| formula | theory | ideal work of separation [J m-2] | shortest interfacial contact distance [Å] | potential step due to the interface dipole [eV] |
|---|---|---|---|---|
| ZnTe(110) on a TiPtGe(110) substrate | r²SCAN+rVV10 | 2.03 | 2.43 | -0.275 |